First-principles data

r2SCAN+SOC run on ScNb3Fe8 (R3m) finished: magnetocrystalline anisotropy constant = -0.70 MJ/m³, E_MAE = -0.091 meV per magnetic atom
r2SCAN+SOC run on Co3Al4 (R-3m) finished: magnetocrystalline anisotropy constant = -0.98 MJ/m³, E_MAE = -0.18 meV per magnetic atom
r2SCAN+SOC run on Ni1 Rh8 (I4/mmm, #139) finished: magnetocrystalline anisotropy constant = 0.026 MJ/m³, E_MAE = 0.019 meV per magnetic atom
r2SCAN+SOC run on Co1 Fe3 Ni2 (Cmmm, #65) finished: magnetocrystalline anisotropy constant = 0.72 MJ/m³, E_MAE = 0.051 meV per magnetic atom, anisotropy field = 0.88 T, magnetic hardness parameter = 0.46, theoretical (BH)_max = 830 kJ/m³
r2SCAN+SOC run on Fe1 Nb6 P2 (P-62m, #189) finished: magnetocrystalline anisotropy constant = 0.17 MJ/m³, E_MAE = 0.15 meV per magnetic atom
r2SCAN+SOC run on B1 Co3 Fe1 Y1 (P6/mmm, #191) finished: magnetocrystalline anisotropy constant = -1.32 MJ/m³, E_MAE = -0.16 meV per magnetic atom
r2SCAN+SOC run on Fe2 Pd2 Pt1 (Immm, #71) finished: magnetocrystalline anisotropy constant = 1.23 MJ/m³, E_MAE = 0.27 meV per magnetic atom, anisotropy field = 2.5 T, magnetic hardness parameter = 1.00, theoretical (BH)_max = 306 kJ/m³
r2SCAN+SOC run on Hf1 O6 Sc2 V1 (R3, #146) finished: magnetocrystalline anisotropy constant = 0.013 MJ/m³, E_MAE = 0.0094 meV per magnetic atom
r2SCAN+SOC run on Al2 Co1 Rh1 (P4/mmm, #123) finished: magnetocrystalline anisotropy constant = 0.064 MJ/m³, E_MAE = 0.020 meV per magnetic atom
r2SCAN+SOC run on Mn4 Rh1 V5 (P4/mmm, #123) finished: magnetocrystalline anisotropy constant = 0.024 MJ/m³, E_MAE = 0.0022 meV per magnetic atom
r2SCAN+SOC run on Zr5Fe4Ag (P4/mmm) finished: magnetocrystalline anisotropy constant = 0.036 MJ/m³, E_MAE = 0.0096 meV per magnetic atom
r2SCAN+SOC run on CrRhPt (I4mm) finished: magnetocrystalline anisotropy constant = 1.82 MJ/m³, E_MAE = 0.48 meV per magnetic atom
r2SCAN+SOC run on Fe1 Ni1 Rh1 Ta1 (Pmmm, #47) finished: magnetocrystalline anisotropy constant = 1.48 MJ/m³, E_MAE = 0.49 meV per magnetic atom, anisotropy field = 9.0 T, magnetic hardness parameter = 3.29, theoretical (BH)_max = 34 kJ/m³
r2SCAN+SOC run on Ag2 Al1 Mn1 Se4 (I-4, #82) finished: magnetocrystalline anisotropy constant = 0.023 MJ/m³, E_MAE = 0.028 meV per magnetic atom
r2SCAN+SOC run on Cu1 Mn1 Ni1 Se3 (P2_1/m, #11) finished: magnetocrystalline anisotropy constant = 0.41 MJ/m³, E_MAE = 0.15 meV per magnetic atom, anisotropy field = 4.2 T, magnetic hardness parameter = 2.93, theoretical (BH)_max = 12 kJ/m³
r2SCAN+SOC run on Co2 Ga3 (P-3m1, #164) finished: magnetocrystalline anisotropy constant = -0.045 MJ/m³, E_MAE = -0.0095 meV per magnetic atom
r2SCAN+SOC run on Ag1 O8 S2 V1 (R-3, #148) finished: magnetocrystalline anisotropy constant = -0.13 MJ/m³, E_MAE = -0.11 meV per magnetic atom
r2SCAN+SOC run on Fe2 Ir9 Rh1 (P4/mmm, #123) finished: magnetocrystalline anisotropy constant = 4.99 MJ/m³, E_MAE = 2.6 meV per magnetic atom
r2SCAN+SOC run on B1 Ni8 V2 (Immm, #71) finished: magnetocrystalline anisotropy constant = 0.0074 MJ/m³, E_MAE = 0.0027 meV per magnetic atom
r2SCAN+SOC run on Fe1 Ni7 Rh2 (P-1, #2) finished: magnetocrystalline anisotropy constant = 0.55 MJ/m³, E_MAE = 0.049 meV per magnetic atom, anisotropy field = 1.4 T, magnetic hardness parameter = 0.82, theoretical (BH)_max = 203 kJ/m³
r2SCAN+SOC run on Li4FeGeO6 (C2) finished: magnetocrystalline anisotropy constant = 0.048 MJ/m³, E_MAE = 0.030 meV per magnetic atom
r2SCAN+SOC run on Au1 Ni8 (I4/mmm, #139) finished: magnetocrystalline anisotropy constant = 0.074 MJ/m³, E_MAE = 0.0059 meV per magnetic atom
r2SCAN+SOC run on C1 Co2 Fe1 Sc1 (P4/mmm, #123) finished: magnetocrystalline anisotropy constant = -0.28 MJ/m³, E_MAE = -0.033 meV per magnetic atom
r2SCAN+SOC run on Fe9 Hf1 V2 (R-3m, #166) finished: magnetocrystalline anisotropy constant = 0.022 MJ/m³, E_MAE = 0.0020 meV per magnetic atom
r2SCAN+SOC run on Cr1 La3 O6 S3 W1 (P6_3/m, #176) finished: magnetocrystalline anisotropy constant = -0.037 MJ/m³, E_MAE = -0.049 meV per magnetic atom
r2SCAN+SOC run on β-MnTe2O5 finished: magnetocrystalline anisotropy constant = 0.15 MJ/m³
r2SCAN+SOC run on S1 V2 (P4/nmm, #129) finished: magnetocrystalline anisotropy constant = -0.13 MJ/m³, E_MAE = -0.017 meV per magnetic atom
r2SCAN+SOC run on Cu1 Ni3 (R-3m, #166) finished: magnetocrystalline anisotropy constant = -0.76 MJ/m³, E_MAE = -0.067 meV per magnetic atom
r2SCAN+SOC run on V2Ni9Al (P4/mmm) finished: magnetocrystalline anisotropy constant = -0.019 MJ/m³, E_MAE = -0.0078 meV per magnetic atom
r2SCAN+SOC run on Ir2 Ni2 Rh5 (P-1, #2) finished: magnetocrystalline anisotropy constant = 2.28 MJ/m³, E_MAE = 0.85 meV per magnetic atom, anisotropy field = 22 T, magnetic hardness parameter = 6.48, theoretical (BH)_max = 14 kJ/m³
r2SCAN+SOC run on Co3 Ge1 Nb2 (P6_3/mmc, #194) finished: magnetocrystalline anisotropy constant = -2.41 MJ/m³, E_MAE = -0.41 meV per magnetic atom
r2SCAN+SOC run on Ag1 Pt2 V1 (P4/mmm, #123) finished: magnetocrystalline anisotropy constant = 1.83 MJ/m³, E_MAE = 0.70 meV per magnetic atom